Q: What does hybrid DFT (HSE06) give for a neutral Ga vacancy (next to 3 P and 1 Sb) in In2Ga3PSb4 [Cm] (30-atom cell, from the pure elements) (remark: doubtful: it includes the strain energy of another functional's geometry)?
A: The defect formation enthalpy ΔH_f is 3.21 eV.

Task: estimate the hybrid DFT (HSE06) result for V_Ti^{0} (site 2 of 3) in Ti5NbRu6 [Immm] (24-atom cell, chemical potentials of the pure elements) (remark: doubtful: it includes the strain energy of another functional's geometry).
Answer: defect formation enthalpy ΔH_f 3.71 eV

Task: estimate the rev-vdW-DF2 result for a neutral Bi vacancy (site 1 of 3) in Ba2YAg3Bi4 [P-4m2] (30-atom cell, from the pure elements) (remark: doubtful: it includes the strain energy of another functional's geometry).
Answer: defect formation enthalpy ΔH_f 0.98 eV

Q: What does hybrid DFT (HSE06) give for V_Zr^{0} in Zr2Nb2C3 [R-3m] (28-atom cell, chemical potentials of the pure elements) (remark: doubtful: it includes the strain energy of another functional's geometry)?
A: The defect formation enthalpy ΔH_f is 3.89 eV.

Q: What does PET-OMat-S (machine-learned potential) give for Ge_i^{0} in ScRu2Ge2 [I4/mmm] (25-atom cell, chemical potentials of the pure elements)?
A: The defect formation enthalpy ΔH_f is 1.73 eV.

Q: What does DFT-PBEsol give for Hg_Zn^{0} (site 2 of 3) in Hg3Zn3SeTe5 [Pm] (24-atom cell, chemical potentials of the pure elements)?
A: The defect formation enthalpy ΔH_f is 0.63 eV.

Q: What does DFT-PBEsol give for V_N^{0} (site 3 of 3) in InGa6N7 [R3] (28-atom cell, chemical potentials of the pure elements)?
A: The defect formation enthalpy ΔH_f is 3.75 eV.

Q: What does hybrid DFT (HSE06) give for V_Ba^{0} (6-fold site) in Ba2Mg2Sb2O [P63/mmc] (42-atom cell, chemical potentials of the pure elements) (remark: doubtful: it includes the strain energy of another functional's geometry)?
A: The defect formation enthalpy ΔH_f is 5.65 eV.

Task: estimate the mBEEF result for V_In^{0} (site 2 of 3) in ordered In0.875Al0.125P [Fmm2] (32-atom cell, chemical potentials of the pure elements) (remark: doubtful: it includes the strain energy of another functional's geometry).
Answer: defect formation enthalpy ΔH_f 4.91 eV

Q: What does DFT (r2SCAN) give for H_i^{0} in La2Pt4AuSn3 [P-4m2] (30-atom cell, chemical potentials of the pure elements) (remark: doubtful: it includes the strain energy of another functional's geometry)?
A: The defect formation enthalpy ΔH_f is 0.13 eV.

Task: estimate the AM05 result for Al_Nb^{0} in TaNbCu3Al3 [P4mm] (32-atom cell, chemical potentials of the pure elements) (remark: doubtful: it includes the strain energy of another functional's geometry).
Answer: defect formation enthalpy ΔH_f -0.48 eV

Q: What does r2SCAN+SOC give for Te_Tl^{0} in TlAsTe2 [R3m] (28-atom cell, chemical potentials of the pure elements) (remark: doubtful: it includes the strain energy of another functional's geometry)?
A: The defect formation enthalpy ΔH_f is 0.96 eV.

Task: estimate the MACE-MPA-0 (machine-learned potential) result for V_Mo^{0} in MoTiTe4 [P-6m2] (24-atom cell, chemical potentials of the pure elements) (remark: doubtful: it includes the strain energy of another functional's geometry).
Answer: defect formation enthalpy ΔH_f 2.02 eV

Q: What does DFT (r2SCAN) give for V_P^{0} (site 4 of 4) in GaAl7N4P4 [Cm] (48-atom cell, chemical potentials of the pure elements)?
A: The defect formation enthalpy ΔH_f is 1.96 eV.

Q: What does r2SCAN+SOC give for V_Ti^{0} in Ti3AuC [Pm-3m] (40-atom cell, chemical potentials of the pure elements) (remark: doubtful)?
A: The defect formation enthalpy ΔH_f is 3.74 eV.

Task: estimate the DFT (r2SCAN) result for V_Sr^{0} (site 2 of 2) in Sr4FeSbO8 [Cmmm] (28-atom cell, chemical potentials of the pure elements) (remark: not the ground state; doubtful).
Answer: defect formation enthalpy ΔH_f 6.77 eV